Calculated properties

## isolated neutral F–Ta diatomic system, minimum-energy electronic state among those found
scalar-relativistic r2SCAN results
HOMO energy at 0.2 Å: -3.82 eV
HOMO energy at 0.25 Å: -3.75 eV
HOMO energy at 0.3 Å: -4.02 eV
HOMO energy at 0.35 Å: -4.95 eV
HOMO energy at 0.4 Å: -5.40 eV
HOMO energy at 0.45 Å: -5.50 eV

## atomic F adsorbed on amorphous Si2N2O with 1.7 NH2, 3.4 OH and 3.4 NH per nm², adsorbate surface density 0.85 × 10¹⁸ m⁻²
rev-vdW-DF2//r2SCAN+rVV10 results
remark: not checked against measurements; one small patch, and a learned potential made the glass; the surface is metastable, as it has a lower form; a bond of the surface opens
adsorption energy (negative if bound): -3.56 eV
Ead referenced to 0.5 F2: -2.39 eV

## titanium mononitride [Fm-3m], uniaxial tension along [100] superimposed on a constant hydrostatic pressure of 8 GPa, other stress components relaxed, stress and strain relative to the hydrostatic state
DFT (r2SCAN) results
remark: past the first instability in r2SCAN
lateral strain in the [010] direction at 10% elongation: -1.4 %
lateral strain in the [010] direction at 12.5% elongation: -1.8 %
lateral strain in the [010] direction at 15% elongation: -2.1 %
lateral strain in the [010] direction at 17.5% elongation: -2.4 %
lateral strain in the [010] direction at 20% elongation: -2.7 %

## one F atom replacing one O atom in amorphous Ga-Zn oxide (Ga:Zn atomic ratio 1:1), O site originally coordinated by two Ga at 1.83 and 1.88 Å and one Zn at 1.99 Å
HSE06 (relaxed in HSE06) results
remark: a learned potential made the glass; not checked against measurements; one site in one model
reaction energy for filling the oxygen vacancy with ½F2 (charge state 0 → +1, Fermi level at the CBM, negative if favorable): -3.87 eV
reaction energy for filling the oxygen vacancy with ½F2 (charge state +2 → +1, Fermi level at the CBM, negative if favorable): -5.30 eV

## layered hexagonal (held flat) AlN with Ca on 33.3% of the cation sites and Ta on 16.7% of the cation sites, stress-free, one quasi-random Al24Ca16Ta8N48 cell
DFT (r2SCAN) results
remark: not checked against measurements
a: 3.651 Å
cell parameter c: 4.379 Å

## gaseous BMe(OH2), name: aqua(methyl)boron
PBE0-D3(BJ)//ωB97X-D3(BJ) results
remark: not checked against measurements
vertical IP: 9.09 eV
adiabatic ionisation energy: 6.15 eV

## SiO2 (amorphous, Si-CH3 coverage 4.1 nm⁻²), C atom (bonded to 3 H and O; C-O 1.43 Å; one of 2 alike) of intact adsorbed Hf(OMe)4, adsorbed at a surface density of 0.69 × 10¹⁴ per cm²
r2SCAN ΔSCF on r2SCAN+rVV10 geometries results
remark: its lab check passed, but had no case like this; one small patch, and a learned potential made the glass
C 1s BE (vs. E_vac of the adsorbate-free surface, one-point calibration to experiment): 291.60 eV

## self-trapped-hole peroxide state (q = +2) in a-In-Ga-Zn-O with In:Ga:Zn = 2:1:1, on atoms within a few Å of an O site at the top of the valence band, originally bonded to Zn at 1.92 Å, Zn at 1.98 Å, Zn at 2.09 Å, In at 2.13 Å, Fermi level at the conduction band minimum, against the perfect film
hybrid DFT (HSE06) results
remark: a learned potential made the glass; not checked against measurements, and a related check on crystals missed; one site in one model
E_f (q = +2): 3.04 eV

## elementary step SiC_ads → C_ads + Si_ads at the Al-terminated Al3Ti(110) surface
r2SCAN+rVV10//rev-vdW-DF2 results
remark: the same calculation in rev-vdW-DF2 missed its lab check
activation energy from the adsorbed reactant: 1.16 eV

## (001)-oriented silicon substrate with a clean 2×1 germanium cap three atomic layers thick, reaction PH3(g) → PH2* + H* (dissociative adsorption) at the two atoms of one dimer (bare Ge and bare Ge), periodic surface cell, 2.36 nm²
HSE06-D3(BJ)//r2SCAN+rVV10 results
remark: not checked against measurements
binding energy before reaction (negative if bound): -1.18 eV
reaction energy relative to the separated reactants: -1.60 eV

## Si dangling-bond defect of the Si_2O≡Si type near the interface of HfO2 on Si(001), 0.5 Å into the Si from interface 1, the upper (001) face of Si against HfO2, Fermi level at the VBM of Si, against H2 molecules
hybrid DFT (HSE06) results
remark: one site in one model; not checked against measurements
formation energy relative to the H-passivated site (q = +1): 1.04 eV
formation energy relative to the H-passivated site (q = 0): 1.33 eV
formation energy relative to the H-passivated site (q = -1): 2.36 eV

## Mo adatom on a free-standing 1T-SnS2 monolayer containing a single top-layer S vacancy
HSE06+rVV10 on r2SCAN+rVV10 geometries results
remark: not checked against measurements; the highest hop lies on one face, not in the crossing
through-sheet diffusion barrier from the deepest site: 2.36 eV

## 4H-carborundum, Ti interstitial defect, 4H polytype, charge 0, spin 1, about Cs symmetry, nucleus: C with 4 Si at 1.88 to 1.89 Å, 4.99 Å from the atom with the most spin, mean of 2 alike
r2SCAN on HSE06 geometries results
remark: the ground state is unsure; in a test radical the isotropic part was over 25% off the all-electron value
¹³C isotropic hyperfine parameter a_iso: 8.21 MHz
¹³C anisotropic hyperfine parameter b (A∥ = a + 2b): 0.35 MHz

## conversion of adsorbed Co(tmeda)Cl2 and adsorbed AlI3 to adsorbed Co(tmeda)Cl and adsorbed AlClI3 on the Al/Co termination of CoAl(110), tmeda: tetramethylethylenediamine
harmonic transition-state theory on optB88-vdW//rev-vdW-DF2 results
remark: the same calculation in rev-vdW-DF2 missed its lab check on barriers; an adsorbate has partly split; only an estimate, as no saddle converged; further bonds break past the saddle
log10 of the forward rate constant in s⁻¹ at 200 °C, per site at unit coverages: 11.3
log10 of the forward rate constant in s⁻¹ at 300 °C, per site at unit coverages: 11.6
log10 of the forward rate constant in s⁻¹ at 400 °C, per site at unit coverages: 11.8

## gas-phase reaction Al(iPr-amd)I2 → AlHI2 + CH3CH(CH3)NC(CH3)NC(CH3)CH3, iPr-amd: N,N'-diisopropylacetamidinate
PBE0-D3(BJ) results
remark: not checked against measurements
reaction enthalpy ΔrH at T = 298 K: 322.5 kJ/mol
ΔS_rxn (298 K, 1 bar): 205 J/(mol K)

## amorphous form of InGaZnO4, Ga atom (bonded to 4 O; 3.40 Å from the defect) at interstitial H (charge -1; as H on metal; nearest metals Ga at 1.7 Å, Zn at 1.7 Å, Ga at 3.0 Å, In at 3.3 Å and Ga at 3.4 Å)
HSE06 on r2SCAN geometries results
remark: such values missed their lab check; a learned potential made the glass; the structure isn't a minimum in HSE06; usually not the lowest form at this charge; the sign means little, as η is near 1
nuclear quadrupole coupling constant C_Q of ⁷¹Ga: 17.7 MHz

## a free-standing (110) film of 10 cation layers cut from rock salt (Fm-3m) MgO, 2×2 cell, with 1 H2O taken up on each face per 50 Å² cell
PBEsol on r2SCAN+rVV10 geometries results
remark: the same calculation in r2SCAN+rVV10 missed its lab check
surface energy σ (mean of both faces, relative to the crystal and free H2O at 0 K): 1.59 J/m2
integral adsorption energy per H2O, starting from the uncovered film (negative for exothermic uptake): -2.402 eV

## alpha-GeTe [R3m], Ag on Ge's site, with the pure elements as reservoirs
hybrid DFT (HSE06) results
remark: not checked against measurements
E_form (EF at midgap): -0.44 eV
most stable charge state with the Fermi level at midgap: -1 e
formation energy at the VBM for charge state -1: -0.07 eV

## rutile magnesium difluoride [P4_2/mnm], O replacing F
DD-RSH-CAM results
remark: this method missed its lab check on levels
emission FWHM at 300 K for hole capture in charge state -1: 0.91 eV

## BH3 adsorbed on bare Ir(111), coverage 0.98 per nm², intact
r2SCAN+rVV10 results
remark: at best metastable, as a reacted form is lower in r2SCAN+rVV10
shortest interfacial B-Ir bond, adsorbate B to substrate Ir: 2.12 Å
shortest interfacial H-Ir bond, adsorbate H to substrate Ir: 1.80 Å
largest adsorption-induced change in B-H bond length: 0.152 Å

## layered hexagonal (held flat) AlN with Gd on 16.7% of the cation sites, stress-free, one quasi-random Al40Gd8N48 cell
r2SCAN+rVV10 results
V per cation: 22.17 Å³
c/a: 1.284

## bare RuAl (110) substrate, O atom (bonded to C, and to Ru of the surface; one of 3 alike) of intact adsorbed tricarbonyl(2,3-dimethylbutadiene)ruthenium, adsorbed at a surface density of 1.00 × 10¹⁴ per cm²
RPBE ΔSCF on r2SCAN+rVV10 geometries results
remark: its lab check passed, but had no case like this; at best metastable, as a reacted form is lower
EB(O 1s) (EF = 0, calibrated to one experimental line): 530.94 eV

## the reaction Ru(CH2CHCCH2)* → Ru* + CH2CHCCH2* on Ru(10-15)
harmonic transition-state theory on rev-vdW-DF2 results
remark: this method missed its lab check on barriers
log10 of the rate constant of the forward reaction in s⁻¹ at 200 °C: 3.8
log10 of the rate constant of the forward reaction in s⁻¹ at 300 °C: 5.4
log10 of the rate constant of the forward reaction in s⁻¹ at 400 °C: 6.6
base-10 logarithm of the per-site reverse rate constant in s⁻¹ at 300 °C and unit coverages: 5.3

## α-aluminium oxide, complex of a missing Al atom and N replacing O, charge -1, spin 1/2, about C1 symmetry, nucleus: N with 1 O at 1.42 Å and 2 Al at 2.00 to 2.01 Å, part of the defect and with the most spin
r2SCAN on HSE06 geometries results
¹⁴N quadrupole coupling constant e²qQ/h: -7.49 MHz
spin-up minus spin-down electron count in the atom's Voronoi cell: 0.824 electrons